Calculated properties

compound; symmetry; case; theory; remark; result
amorphous Ga-Zn-O with Ga:Zn = 1:1; -; O atom (neighbours Ga at 1.90 Å (which has 4 O), Zn at 2.01 Å (4 O), Zn at 2.06 Å (4 O), Zn at 2.12 Å (4 O)), defect-free quenched configuration #8; LAK ΔSCF on r2SCAN geometries; "not checked against measurements; a learned potential made the glass"; O 1s chemical shift in binding energy, referenced to the average of all O sites in the defect-free film 0.30 eV
alpha-quartz SiO2; P3221; Sn on Si's site next to interstitial H, in its lowest form at each charge; HSE06; not checked against measurements; "variation in defect formation energy with Fermi level at the top of the valence band, charge state +1, isotropic volume change of -1.5% 30 meV; variation in defect formation energy with Fermi level at the top of the valence band, charge state +1, isotropic volume change of +1.5% -24 meV; change in defect formation energy at -2% biaxial strain in the (001) plane for charge state +1, with the Fermi level at the VBM 75 meV; change in defect formation energy at +2% biaxial strain in the (001) plane for charge state +1, with the Fermi level at the VBM -57 meV; strain-induced shift in formation energy for the lowest-energy defect orientation, uniaxial stress along [100], -1% strain, q = +1, E_F = E_VBM -17 meV; strain-induced shift in formation energy for the lowest-energy defect orientation, uniaxial stress along [100], +1% strain, q = +1, E_F = E_VBM -33 meV"
reaction Sc(MeCp)3* → Sc(MeCp)2* + (MeCp)* on Al/Sc-terminated Al3Sc(111) precovered with 6.9 H per nm²; -; lateral cell area: 2.03 nm²; harmonic transition-state theory on RPBE//rev-vdW-DF2; "the barrier may be too high, as the path starts above the reactants' lowest state; the surface itself rearranges; the search may have missed a lower arrangement of the layer; any barrier to entering the layer is left out; no saddle was found on the path; may be too fast, as any rise to the separated fragments isn't counted"; log10(reaction probability per collision from the gas) at 300 °C, site blocking by the layer ignored -13.9
gaseous Cr(CO)5(NCMe); -; name: (acetonitrile)pentacarbonylchromium; G0W0@ωB97X-D3(BJ)//ωB97X-D3(BJ); not checked against measurements; "ionization energy of occupied level 1, counted from the highest, degenerate levels grouped 7.1 eV; ionization energy of occupied level 2, counted from the highest, degenerate levels grouped 7.5 eV; ionization energy of occupied level 3, counted from the highest, degenerate levels grouped 13.1 eV; ionization energy of occupied level 4, counted from the highest, degenerate levels grouped 13.4 eV; ionization energy of occupied level 5, counted from the highest, degenerate levels grouped 13.8 eV; ionization energy of occupied level 6, counted from the highest, degenerate levels grouped 13.9 eV"
dissociation of adsorbed Si3H8 into adsorbed SiH3SiHSiH3 and H on F-covered, Si-terminated tetragonal MoSi2(112) (14.5 F nm⁻²); -; lateral cell area: 1.24 nm²; RPBE//rev-vdW-DF2; "the layer has a lower arrangement that the search missed; the surface itself rearranges; counts from the reactant's rearranged layer; may include a further rebuilding of the surface"; "energy of the activated complex relative to the reactant in the gas phase 1.98 eV; change in transition-state energy from the clean surface, with both energies relative to the gas 1.28 eV"
amorphous In-Ga-O with In:Ga = 2:1; -; "In atom (neighbours O at 2.14, 2.17, 2.17, 2.22 and 2.38 Å; H at 1.89 Å; nearest metal Ga at 3.13 Å; 1.89 Å from the defect) at interstitial H (charge -1; as H on metal; nearest metals In at 1.9 Å, In at 2.3 Å, Ga at 3.0 Å, Ga at 3.1 Å and In at 3.2 Å)"; LAK on r2SCAN geometries; "such values missed their lab check, which had only other elements; a learned potential made the glass; usually not the lowest form at this charge"; "indium-115 quadrupolar coupling C_Q 180 MHz; quadrupole asymmetry parameter η 0.76"
hydroxylated monoclinic HfO2 (-111) facet with 2.3 terminal OH and 2.3 μ-OH groups per nm²; -; "surface Hf atom (bonded to 6 O, and to O of the adsorbate; 1.5 Å below the adsorbate-free surface's top heavy atom) beside the adsorbed product of the step O-HfBr3* + H2O → O-HfBr2(OH)* + HBr (earlier: HfBr4 binds at O-H and loses Br as HBr), coverage 0.76 × 10¹⁴ cm⁻²"; HSE06 ΔSCF on r2SCAN+rVV10 geometries; "its lab check passed, but had no case like this; its calibration, in a metal, may not carry over; the product may have lower forms; less sure for a transition metal in a compound"; BE(Hf 4f7/2) relative to E_vac of the surface prior to adsorption (single-line experimental calibration) 21.49 eV
layer-doped Pca21 ZrO2 (Al cation fraction 12.5%, adjacent cation planes parallel to the ab plane filled in succession, charge compensated by vacancies on 3.12% of the O sublattice); -; Zr28Al4O62 cell at its equilibrium lattice parameters; PBEsol; "not checked against measurements; uncertain, as one strain is very soft"; "B_VRH 173 GPa; G_VRH 69 GPa"
CuCl2(001) slab; -; reaction Cu(OiPr)* + Cl* + iPrOH(g) → Cu(OiPr)2* + HCl(g) at a top Cu atom (originally bonded to 4 Cl), A = 1.67 nm² per surface cell; r2SCAN+rVV10; "not checked against measurements; a lower magnetic state may exist; a state may be metastable"; ΔE of ligand uptake 1.01 eV
monoclinic ZrO2; P21/c; Pt on Zr's site, net spin 1 μB at charge -1 and 0 μB at charge -2, in a metastable form at charge -2; HSE06; "one charge is never the lowest (negative U); such values missed their lab check"; "relaxation energy in charge state -1, from the equilibrium geometry of charge state -2 1.24 eV; Huang–Rhys factor in charge state -1, starting from the geometry of charge state -2 31; effective harmonic phonon energy of the q = -1 potential energy curve in the -1/-2 configuration coordinate diagram 35 meV; relaxation energy in charge state -2, from the equilibrium geometry of charge state -1 1.16 eV; Huang–Rhys factor in charge state -2, starting from the geometry of charge state -1 34; effective harmonic phonon energy of the q = -2 potential energy curve in the -1/-2 configuration coordinate diagram 29 meV"
a-In–Ga–Zn–O with cation ratio In:Ga:Zn = 2:1:1; -; "O atom (bonded to 2 Ga and 2 Zn; 3.57 Å from the defect) at an O vacancy (charge +2; the missing O was bonded to 2 Ga and 1 Zn; nearest metals Ga at 1.8 Å, Zn at 1.9 Å, Ga at 2.7 Å, Ga at 2.7 Å and Ga at 3.4 Å)"; HSE06 on r2SCAN geometries; "such values missed their lab check; a learned potential made the glass; the sign means little, as η is near 1"; nuclear quadrupole coupling constant C_Q of ¹⁷O 2.45 MHz
Al0.25Ga0.75N grown pseudomorphically on GaN(0001); -; "Ga atom (bonded to 3 N at 1.86 to 1.87 Å; 2.4 Å from the defect's centre; 6.0 Å into the GaN from the interface at the Ga face (0001) of GaN) at an N vacancy (charge +3; 6.2 Å into the GaN from the interface at the N face (000-1) of GaN) in a stack"; r2SCAN ΔSCF on HSE06 geometries; "atoms' shifts narrowly missed their lab check; one small model of the interface; the alloy is an ordered stand-in; a final state kept from drawing electrons into an empty level"; Ga 2p core-level shift relative to the same atom in the defect-free structure 1.80 eV
splitting of surface-bound HI into hydrogen and iodine adatoms on the (110) face of molybdenum already carrying 2.7 CH2CHCH2 per square nanometer; -; lateral cell area: 1.12 nm²; r2SCAN+rVV10//rev-vdW-DF2; "the same calculation in rev-vdW-DF2 missed its lab check on clean surfaces' barriers; any barrier to entering the layer is left out"; energy of the activated complex relative to the reactant in the gas phase -0.50 eV
oxidation of Si(GeH3)(OH)F–GeH3 (SiGe model cluster) at the Si–Ge bond by CH3COOOH(aq); -; microsolvated by 3 additional H2O, c(etchant) = 1 mol/L, oxidation in multiple steps; ωB97M-V/SMD//B3LYP-D4; this method missed its lab check; "free energy of the pre-reaction complex with respect to the isolated reactants at 25 °C 20.5 kJ/mol; ΔG at 25 °C from the separated reactants to the first transition state (Si–O bond formation with hydrogen transfer) 47.9 kJ/mol; Gibbs free energy change for forming the intermediate adduct from the separated reactants at 25 °C 41.6 kJ/mol; Gibbs free energy of TS2 (Ge–O bond formation, Si–Ge and O–O bond cleavage) relative to the separated reactants at 25 °C 65.6 kJ/mol; product-complex free energy at 25 °C, referenced to the free reactants -460.7 kJ/mol"
initially bare TiN(100), after adsorbing 11.2 I per nm²; -; 0.71 nm² cell; r2SCAN+rVV10; a rebuilt layer, which a real surface needn't reach; back-bond scission count per cell 5
4H-SiC; P63mc; Cl on C's site next to interstitial C, on the hexagonal site of C, net spin 1 μB at charge 0 and 0 μB at charge -1; r2SCAN; it has rearranged away from the named sites; "mass-weighted displacement ΔQ between charge states 0 and -1 0.79 amu^½ Å; largest atom displacement on changing charge state, 0/-1 0.07 Å"
c-BN; -; migration of the silicon interstitial, path: the lowest for long-range travel, charge 0; HSE06; not checked against measurements; "lowest eigenvalue of the saddle-point elastic dipole tensor relative to the orientation-averaged ground state (positive for lattice expansion) -35.1 eV; second-largest eigenvalue of the migration dipole tensor P_sad − ⟨P_gs⟩, ground state averaged over its orientations, positive sign for dilation -4.4 eV; maximum eigenvalue of the elastic dipole difference P_saddle − ⟨P_gs⟩, with ⟨ ⟩ the average over orientations (positive = expansive) 59.3 eV"
a-In–Ga–Zn–O with cation ratio In:Ga:Zn = 5:1:3; -; "Zn atom (bonded to 3 O; to 4 O without the defect; 1.70 Å from the defect) at an O vacancy with one H 3.0 Å away (charge -1; as H on metal; the missing O was bonded to 1 Ga and 2 Zn; the metals nearest to the vacant site are Ga at 1.6 Å, Zn at 1.7 Å, Zn at 2.0 Å, Zn at 3.0 Å and Zn at 3.2 Å)"; r2SCAN; "not checked against measurements; a learned potential made the glass; it may ionize in a larger cell; metals trap two of the electrons, and in HSE06 such forms are almost never as stable as charge +1; without the cell's charged background, about 0.2 eV higher per unit of positive charge; with the core hole its sign may differ"; "ΔE_B(Zn 1s, initial state) with respect to the pristine-film Zn average 0.48 eV; Zn 1s BE shift (initial state only, same atom, defective minus pristine) 0.79 eV"
B4C; Cm; interstitial phosphorus atom, best-case growth conditions for incorporation, μ_P = -1.33 eV with the elemental standard state as zero; r2SCAN with HSE06 band edges; "a lower state may be missing; not checked against measurements"; formation energy in the +1 charge state with the Fermi level at the valence band maximum 6.66 eV
interstitial H near the Si3N4/GaN interfaces on both polar faces; -; GaN side of interface 2, 2.5 Å in, N face (000-1) against Si3N4, bonds to 1 N when q = +1, to 2 Ga when q = -1; r2SCAN; "one site in one model; the H stays a proton, with its electrons on the stack's own atoms; the same calculation in HSE06 missed its lab check"; U_eff = E(q+1) + E(q−1) − 2E(q) at q = 0 -0.59 eV
amorphous GeS2; -; one Xe atom, at one cell's bottleneck, centred 2.39 Å from the nearest atom of the undisturbed glass, closest contact Xe to S 3.21 Å; r2SCAN on r2SCAN+rVV10 geometries; "not checked against measurements; a learned potential made the glass; the top is approximate, as no saddle converged"; "permeation activation energy E_P (maximum along the most favorable pathway through the glass, measured from the free gas) 1.30 eV; E_TS − E_min for diffusion (TS: highest point of the easiest path through the glass, min: lowest-energy site) 1.42 eV"
bare Pd(111) substrate; -; ordered monolayer of the amine C6H7N (R-NH2 → RNH2*, R = phenyl), molecules packed at 4.36 per nm², 2 to a cell; optB88-vdW on rev-vdW-DF2 geometries; "not checked against measurements; r2SCAN+rVV10's magnetism here may be an artefact; noisy by about 0.05 eV"; work function of the unfunctionalized surface 5.58 eV
amorphous Ga-Zn-O with Ga:Zn = 1:5; -; O atom (neighbours Zn at 1.92 Å (which has 4 O), Zn at 1.92 Å (3 O), Zn at 1.99 Å (4 O), Zn at 2.08 Å (4 O)), defect-free quenched configuration #5, spectral broadening 1 eV, measured ZnO peak used as the energy calibration standard; r2SCAN with a full core hole; "not checked against measurements; a learned potential made the glass"; oxygen K-shell absorption cross-section σ at the spectrum's only peak 1.25 Mb
(Pb, Ta) co-doped anatase TiO2 (1 Pb_Ti + 2 Ta_Ti in 16 f.u.); -; lowest-energy configuration found, relaxed to zero stress, space group P1, parent anatase axes with a ≤ b, single domain at 0 K and constant strain; PBEsol; "the same calculation in r2SCAN+rVV10 missed its lab check; the cell is polar, so this may be a frozen ferroelectric's response"; "directionally averaged static relative permittivity ε_r 39.1; ε_s along a 42.0; total (electronic + ionic) dielectric constant along b 51.4; static dielectric constant along c 23.8"